rhombohedral Al3VO6 (R-3, rhombohedral)
functional: r2SCAN+U
largest atomic moment: 1.52 μB
magnetisation: 0.00 T
lead of parallel spins over the best other order: -2 meV per magnetic atom

Ta3NbHg (P4/nmm), no spin
functional: DFT-r2SCAN
volume: 18.7 Å³/atom

orthorhombic BaSc2Te4 (Pnma, orthorhombic)
functional: r2SCAN+rVV10
density: 5.49 g/cm³
energy above competing phases: -32 meV/atom
cohesive energy: 4.62 eV/atom

orthorhombic BaLaPdGe (Pmmn, orthorhombic)
functional: r2SCAN+rVV10
net magnetic moment: 0.00 μB/atom

cubic MnIn30SiAs32 (P-43m, cubic)
functional: r2SCAN+rVV10
remark: the magnetic order is undecided
net magnetic moment: 0.00 μB/atom

tetragonal Ta3Ru8Al5 (I4/mmm, tetragonal)
functional: DFT-r2SCAN
density: 10.86 g/cm³
energy above competing phases: 6 meV/atom
cohesive energy: 6.57 eV/atom
states at Fermi level: 0.36 per eV per atom

Ba2PN3 (Cmcm)
functional: DFT-r2SCAN
volume: 17.3 Å³/atom

rhombohedral Sb3Te4 (R-3m, rhombohedral)
functional: r2SCAN+D4
volume: 32.2 Å³/atom

orthorhombic YbSc4O6 (001) (Cmcm, orthorhombic)
functional: DFT-PBEsol
work function: 3.14 eV

triclinic Ag6Mn5FeF36 (P-1, triclinic)
functional: r2SCAN+U
calculated band gap: 0.00 eV

orthorhombic rubidium cadmium tribromide (Pnma, orthorhombic)
functional: r2SCAN+rVV10
bulk modulus: 22 GPa

monoclinic Ni7Ga2O10 (P21/m, monoclinic)
functional: r2SCAN+U
calculated band gap: 2.79 eV

trigonal Co5O8 (P-3m1, trigonal)
functional: r2SCAN+U+rVV10
density: 5.66 g/cm³
energy above competing phases: 126 meV/atom

monoclinic La4Pt9Ga24 (130) (C2/m, monoclinic)
functional: DFT-r2SCAN
surface energy: 1.17 J/m2

hexagonal LiNiSn (P63/mmc, hexagonal)
functional: r2SCAN+rVV10
bulk modulus: 90 GPa

hexagonal YRh3 (20-23) (P63/mmc, hexagonal)
functional: DFT-r2SCAN
surface energy: 2.02 J/m2

tetragonal PdZnAl4As4 (I-4, tetragonal)
functional: DD-r2SCANH with spin-orbit coupling
calculated band gap: 1.44 eV

tetragonal MgNiPt2 (I4/mmm, tetragonal)
functional: DFT-r2SCAN
formation energy: -0.50 eV/atom

orthorhombic Be4TeSe3 (Pmm2, orthorhombic), hydrogen interstitial
functional: the study of a defect (r2SCAN+rVV10, against HSE06's band edges)
defect's formation energy in mid-gap, under the growth that favours it: 2.03 eV

tetragonal Mg2TeS (P-4m2, tetragonal)
functional: HSE06 with spin-orbit coupling where it matters, at 300 K
density-of-states mass of the holes in HSE06: 0.76 mₑ

tetragonal CsPt5InTe2 (P4/mmm, tetragonal)
functional: DFT-r2SCAN
density: 11.83 g/cm³
energy above competing phases: 49 meV/atom
cohesive energy: 4.52 eV/atom
states at Fermi level: 0.52 per eV per atom

Ti4WMoBi2 (P4/mmm)
functional: DFT-r2SCAN
density: 10.22 g/cm³
energy above competing phases: 154 meV/atom
cohesive energy: 4.67 eV/atom
states at Fermi level: 0.78 per eV per atom

monoclinic AgMo2O7 (P21, monoclinic)
functional: r2SCAN+U
density: 4.26 g/cm³

tetragonal CuHg2GaS4 (I-4, tetragonal)
functional: DFT-r2SCAN
bulk modulus: 70 GPa